## H-covered Si(001)-2×1, reaction SiHCl3(g) + H* → SiHCl2* + HCl(g) (exchange with a surface group; the two bonds swap partners) at a surface Si atom, 2.36 nm² cell
transition-state theory on rev-vdW-DF2//r2SCAN+rVV10 results
remark: not checked against measurements
log10 r (r in s⁻¹ per free site), from the gas phase at 1 Torr and 400 °C: -9.5
log10 r (r in s⁻¹ per free site), from the gas phase at 1 Torr and 600 °C: -6.8
log10 r (r in s⁻¹ per free site), from the gas phase at 1 Torr and 800 °C: -5.0
log10 r (r in s⁻¹ per free site), from the gas phase at 1 Torr and 1000 °C: -3.8
log10(k/s⁻¹) from the adsorbed state at 400 °C: -0.4
log10(k/s⁻¹) from the adsorbed state at 600 °C: 2.7

## hydroxylated (101) surface of α-cristobalite SiO2 with 4.9 single silanol groups nm⁻², etch step (*CH2)2(*O)SiF + HF(g) → (*CH2)(*O)SiF2 + *CH3 (HF breaking the Si-C back bond; CH2 in place of two of the site's O neighbours), 1.63 nm² cell
transition-state theory on rev-vdW-DF2//r2SCAN+rVV10 results
remark: r2SCAN+rVV10 missed its lab check on barriers
log10 r (r in s⁻¹ per free site) from the gas phase at 1 Torr, 25 °C: -23.2
log10 r (r in s⁻¹ per free site) from the gas phase at 1 Torr, 250 °C: -12.2
log10 r (r in s⁻¹ per free site) from the gas phase at 1 Torr, 600 °C: -6.3
log10(k/s⁻¹) from the adsorbed state at 25 °C: -23.1
log10(k/s⁻¹) from the adsorbed state at 250 °C: -7.9
log10(k/s⁻¹) from the adsorbed state at 600 °C: 0.1

## Si0.5Ge0.5(100)-(2×1) with its dimer atoms each bearing one H, etch step (*Ge)2(*SiH)Ge(OH) + H2O(g) → (*Ge)2Ge(OH)2 + *SiH2 (H2O breaking the Ge-Si dimer bond), 1.22 nm² cell
transition-state theory on ωB97M-V//r2SCAN+rVV10 results
remark: r2SCAN+rVV10 missed its lab check on barriers; one random arrangement of the alloy
log10 r (r in s⁻¹ per free site) from the gas phase at 1 Torr, 25 °C: -15.5
log10 r (r in s⁻¹ per free site) from the gas phase at 1 Torr, 250 °C: -7.8
log10 r (r in s⁻¹ per free site) from the gas phase at 1 Torr, 600 °C: -3.6
log10(k/s⁻¹) from the adsorbed state at 25 °C: -13.5
log10(k/s⁻¹) from the adsorbed state at 250 °C: -2.5
log10(k/s⁻¹) from the adsorbed state at 600 °C: 3.3

## β-Si3N4(0001) surface with 6.0 NH2 and 6.0 NH groups per nm², etch step (*N)2Si(OH)2 + H2O(g) → (*N)Si(OH)3 + *NH (H2O breaking the Si-N back bond; once the site has reacted with 1 H2O; the site also has a dative bond to *NH2), 1.50 nm² cell
transition-state theory on r2SCAN+rVV10 results
remark: this method missed its lab check on barriers; a higher saddle may lie on the way; a lower path may exist
log10 r (r in s⁻¹ per free site) from the gas phase at 1 Torr, 25 °C: -8.2
log10 r (r in s⁻¹ per free site) from the gas phase at 1 Torr, 250 °C: -4.0
log10 r (r in s⁻¹ per free site) from the gas phase at 1 Torr, 600 °C: -1.6
log10(k/s⁻¹) from the adsorbed state at 25 °C: -6.9
log10(k/s⁻¹) from the adsorbed state at 250 °C: 1.1
log10(k/s⁻¹) from the adsorbed state at 600 °C: 5.3